DFT results

Crystal & Symmetry & Theory & Remark & Result \\
\hline
spinel CdAl2O4 & Fd-3m & HSE06 hybrid DFT & - & HSE06 Fermi surface complexity factor for electrons 1; effective mass m* of electrons along the axis of smallest mass from the HSE06 hybrid functional 0.35 m_e; largest principal electron effective mass (HSE06) 0.35 m_e; assured electron complexity factor (HSE06) 1; assured HSE06 electron DOS effective mass 0.34 m_e; minimum direct CB1–CB2 splitting near the CBM (HSE06, up to 5 eV) 4.09 eV \\
Ag2CdO4 & I41/amd & HSE06 hybrid DFT & - & HSE06 Fermi surface complexity factor for electrons 6.5; effective mass m* of electrons along the axis of smallest mass from the HSE06 hybrid functional 0.82 m_e; largest principal electron effective mass (HSE06) 10.76 m_e; minimum vertical separation between the two lowest conduction bands near the CBM (HSE06) 0.00 eV; assured electron complexity factor (HSE06) 6.5; assured HSE06 electron DOS effective mass 4.12 m_e \\
trigonal AgSbTeO$_{6}$ & P-31c & HSE06 hybrid DFT & - & HSE06 Fermi surface complexity factor for electrons 1; effective mass m* of electrons along the axis of smallest mass from the HSE06 hybrid functional 0.31 m_e; largest principal electron effective mass (HSE06) 0.48 m_e; minimum vertical separation between the two lowest conduction bands near the CBM (HSE06) 0.99 eV; assured electron complexity factor (HSE06) 1; assured HSE06 electron DOS effective mass 0.36 m_e \\
BaPr2PdO5 & P4/mbm & HSE06 hybrid DFT & without spin-orbit coupling & HSE06 Fermi surface complexity factor for electrons 5.1; effective mass m* of electrons along the axis of smallest mass from the HSE06 hybrid functional 2.19 m_e; largest principal electron effective mass (HSE06) 3.31 m_e; minimum vertical separation between the two lowest conduction bands near the CBM (HSE06) 0.00 eV; assured electron complexity factor (HSE06) 5.1; assured HSE06 electron DOS effective mass 7.27 m_e \\
orthorhombic TlSrVO$_{4}$ & P2$_{1}$2$_{1}$2$_{1}$ & HSE06 hybrid DFT & - & HSE06 Fermi surface complexity factor for electrons 1; effective mass m* of electrons along the axis of smallest mass from the HSE06 hybrid functional 1.79 m_e; largest principal electron effective mass (HSE06) 2.93 m_e; minimum vertical separation between the two lowest conduction bands near the CBM (HSE06) 0.02 eV; assured electron complexity factor (HSE06) 1; assured HSE06 electron DOS effective mass 2.29 m_e \\
PrHfSbO6 & P312 & HSE06 hybrid DFT & without spin-orbit coupling & HSE06 Fermi surface complexity factor for electrons 1; effective mass m* of electrons along the axis of smallest mass from the HSE06 hybrid functional 0.44 m_e; largest principal electron effective mass (HSE06) 0.64 m_e; minimum vertical separation between the two lowest conduction bands near the CBM (HSE06) 2.38 eV; assured electron complexity factor (HSE06) 1; assured HSE06 electron DOS effective mass 0.49 m_e \\
tetragonal TaNb$_{2}$O$_{6}$ & P4$_{2}$/mnm & HSE06 hybrid DFT & without spin-orbit coupling & HSE06 Fermi surface complexity factor for electrons 2.1; effective mass m* of electrons along the axis of smallest mass from the HSE06 hybrid functional 0.81 m_e; largest principal electron effective mass (HSE06) 1.18 m_e; minimum vertical separation between the two lowest conduction bands near the CBM (HSE06) 0.00 eV; assured electron complexity factor (HSE06) 2.1; assured HSE06 electron DOS effective mass 1.50 m_e \\
InGaN2 & I-42d & HSE06 hybrid DFT & - & HSE06 Fermi surface complexity factor for electrons 0.9; effective mass m* of electrons along the axis of smallest mass from the HSE06 hybrid functional 0.13 m_e; largest principal electron effective mass (HSE06) 0.14 m_e; minimum vertical separation between the two lowest conduction bands near the CBM (HSE06) 2.43 eV; assured electron complexity factor (HSE06) 0.9; assured HSE06 electron DOS effective mass 0.13 m_e \\
YVO4 & I41/amd & HSE06 hybrid DFT & - & HSE06 Fermi surface complexity factor for electrons 1; effective mass m* of electrons along the axis of smallest mass from the HSE06 hybrid functional 0.94 m_e; largest principal electron effective mass (HSE06) 1.31 m_e; minimum vertical separation between the two lowest conduction bands near the CBM (HSE06) 0.73 eV; assured electron complexity factor (HSE06) 1; assured HSE06 electron DOS effective mass 1.14 m_e \\
orthorhombic PbZrO$_{3}$ & Amm2 & HSE06 hybrid DFT & - & HSE06 Fermi surface complexity factor for electrons 2.1; effective mass m* of electrons along the axis of smallest mass from the HSE06 hybrid functional 0.36 m_e; largest principal electron effective mass (HSE06) 0.51 m_e; minimum vertical separation between the two lowest conduction bands near the CBM (HSE06) 1.5 eV; assured electron complexity factor (HSE06) 2.1; assured HSE06 electron DOS effective mass 0.67 m_e \\
Ba3WO6 & Fm-3m & HSE06 hybrid DFT & - & HSE06 Fermi surface complexity factor for electrons 3.8; effective mass m* of electrons along the axis of smallest mass from the HSE06 hybrid functional 0.69 m_e; largest principal electron effective mass (HSE06) 0.69 m_e; minimum vertical separation between the two lowest conduction bands near the CBM (HSE06) 1.15 eV; assured electron complexity factor (HSE06) 3.8; assured HSE06 electron DOS effective mass 1.66 m_e \\
orthorhombic Mg$_{2}$ZnO$_{3}$ & Cmc2$_{1}$ & HSE06 hybrid DFT & - & HSE06 Fermi surface complexity factor for electrons 1; effective mass m* of electrons along the axis of smallest mass from the HSE06 hybrid functional 0.35 m_e; largest principal electron effective mass (HSE06) 0.35 m_e; assured electron complexity factor (HSE06) 1; assured HSE06 electron DOS effective mass 0.35 m_e; minimum direct CB1–CB2 splitting near the CBM (HSE06, up to 5 eV) 4.57 eV \\